NaBrO₃ [No. 161]
functional: AFQMC on cohesion (against r2SCAN)
cohesive energy correction ΔE_coh from AFQMC: -0.02 eV atom⁻¹

Pd6BiSe2 [I4mm]
functional: DFT-r2SCAN
E_f: -0.23 eV atom⁻¹

beta-Cu₃V₂O₈
functional: r2SCAN+U
highest magnetic moment on any atom: 0.71 μ_B
spontaneous magnetization: 0.00 T
energy of the lowest non-ferromagnetic order relative to the ferromagnetic state: -8 meV per magnetic atom

InGa₃Te₈Cl₁₂ [No. 155], start: HSE06
functional: derived from G0W0 from HSE06
band gap increase from HSE06 to G0W0: 0.86 eV

TaS3 [P21/m], no spin
functional: DFT-r2SCAN
theoretical smallest direct gap: 0.45 eV
experiment: TaS3 (orthorhombic, C2221): band gap 0.14 eV (Peierls (CDW) gap 2Δ, below the Peierls transition, resistivity)

WGaSi [P6122]
functional: DFT-r2SCAN
density: 11.00 g/cm3
energy relative to competing phases: 83 meV per atom
cohesion energy: 5.27 eV atom⁻¹
DOS at the Fermi level: 0.53 per eV per atom

CeClF [No. 131]
functional: r2SCAN+U
highest magnetic moment on any atom: 1.34 μ_B
spontaneous magnetization: 0.00 T
magnitude of the spin polarization at the Fermi level: 0.00 %
energy of the lowest non-ferromagnetic order relative to the ferromagnetic state: -6 meV per magnetic atom

Co₄GeSi₃ [No. 146]
functional: DFT-r2SCAN
average volume per atom: 10.9 Å³/atom

ZrTiO3 [R-3m]
functional: r2SCAN+U
remark: the magnetic order is undecided
highest magnetic moment on any atom: 0.89 μ_B
spontaneous magnetization: 0.00 T
magnitude of the spin polarization at the Fermi level: 0.00 %

C5H4 [I-42m], (110) surface
functional: r2SCAN+rVV10
surface formation energy: 0.15 J/m2

Mo₃CrC₃ [No. 59]
functional: DFT-r2SCAN
E_f: -0.01 eV atom⁻¹

CaMn₂Co₅ [No. 194]
functional: DFT-r2SCAN
E_f: 0.10 eV atom⁻¹